First-principles data

## MgNi2Bi4 [Cmcm]
r²SCAN+rVV10 results
mean atomic volume: 23.9 A^3/atom

## NiAl1−xZnx (x = 0.767) [Pm-3m], statistically disordered mixed crystal
r²SCAN results
mean atomic volume: 11.6 A^3/atom

## orthorhombic AgMgO4V [Pnma]
r²SCAN results
mean atomic volume: 12.0 A^3/atom

## trigonal ordered Ge0.125Si0.875O2 [P3121]
r²SCAN results
mean atomic volume: 12.7 A^3/atom

## NiSi1−xGex (x = 0.75) [Pnma], statistically disordered mixed crystal
r²SCAN results
mean atomic volume: 12.9 A^3/atom

## Fe0.75In0.25PO4 [Cmcm], random alloy
r²SCAN+U results
mean atomic volume: 11.2 A^3/atom

## Hf2Zr2C3 [C2/m]
r²SCAN results
mean atomic volume: 14.6 A^3/atom

## half-Heusler BiMgNi [F-43m]
r²SCAN results
mean atomic volume: 19.9 A^3/atom

## triclinic ordered Hf0.25Ti0.75O2 [P-1]
r²SCAN results
mean atomic volume: 10.2 A^3/atom

## Bi2O2Te0.375Se0.625 [I4/mmm], statistically disordered mixed crystal
r²SCAN results
mean atomic volume: 19.4 A^3/atom

## Ti6PdSb [Pm-3]
r²SCAN results
mean atomic volume: 16.8 A^3/atom

## CrCl2F [Immm]
r²SCAN+U+rVV10 results
mean atomic volume: 18.8 A^3/atom

## Lu2Ti0.2Sn1.8O7 [Fd-3m], statistically disordered mixed crystal
r²SCAN results
mean atomic volume: 12.3 A^3/atom

## B0.969Ga0.031P [F-43m], random alloy
r²SCAN results
mean atomic volume: 11.9 A^3/atom

## orthorhombic N3PZn2 [Cmc21]
r²SCAN results
mean atomic volume: 10.4 A^3/atom

## Nb3Te0.25Au0.75 [Pm-3n], statistically disordered mixed crystal
r²SCAN results
mean atomic volume: 17.9 A^3/atom

## trigonal AgS4Ta2 [P-3m1]
r²SCAN+rVV10 results
mean atomic volume: 18.2 A^3/atom

## TixHf1−xCuSn (x = 0.25) [P63mc], statistically disordered mixed crystal
r²SCAN results
mean atomic volume: 18.0 A^3/atom

## Sc0.631Y0.369N [Fm-3m], random alloy
r²SCAN results
mean atomic volume: 12.6 A^3/atom

## orthorhombic CaO10V4 [Aem2]
r²SCAN results
mean atomic volume: 12.8 A^3/atom

## (BaxSr1−x)2ZnWO6 (x = 0.75) [Fm-3m], statistically disordered mixed crystal
r²SCAN results
mean atomic volume: 13.2 A^3/atom

## Y1.5In0.5O3 [Ia-3], random alloy
r²SCAN results
mean atomic volume: 14.5 A^3/atom

## VxCr1−xSi2 (x = 0.222) [P6222], statistically disordered mixed crystal
r²SCAN results
mean atomic volume: 11.8 A^3/atom

## monoclinic ordered Ga0.25Al0.75N [Pm]
r²SCAN results
mean atomic volume: 10.7 A^3/atom